First-principles data

RPBE gives interstitial O at the Σ5 (210)[001] symmetric tilt grain boundary in L12 Al3Sc (one solute atom per 1.12 nm²) (remark: not checked against measurements) a segregation energy from an interstitial site in bulk Al3Sc (negative if bound) (most stable site) of -0.65 eV.
DFT (PBEsol) gives interstitial carbon at the coincidence boundary between Al₃Sc(111) and the O-terminated (0001) surface of α-quartz SiO₂ (0.87 nm² of interface per solute atom, surface cell ratio 3:4, relative rotation 30°, residual SiO₂ strain 1.7% / 1.7%) (remark: not checked against measurements; an idealized interface, with no sites tried inside the SiO2; the partner has distorted; a lower structure may exist) a segregation energy from an interstitial site in bulk Al3Sc (negative if bound) (most stable site) of -1.26 eV.
DFT (r2SCAN) gives interstitial O at the coincidence interface of Al3Sc(111) with Si-terminated 3C-SiC(111) (lowest-energy interstitial position, area per solute 1.16 nm², commensurate at 4:13 surface cells, twist angle of 13.9°, in-plane strains of 4.1% and 4.1% in SiC) (remark: not checked against measurements; an idealized interface, with no sites tried inside the SiC) a segregation energy from an interstitial site in bulk Al3Sc (negative if bound) of -1.54 eV.
DFT (r2SCAN) predicts that B interstitial at the coincidence-site-lattice interface between Al₃Sc(111) and Ta-terminated TaN(0001) with the WC structure (0.87 nm² of interface per solute atom, surface cell ratio 1:4, relative rotation 0°, residual TaN strain -1.6% / -1.6%) (remark: not checked against measurements; an idealized interface, with no sites tried inside the TaN) has a segregation energy from an interstitial site in bulk Al3Sc (negative if bound) (most stable site) of -0.92 eV.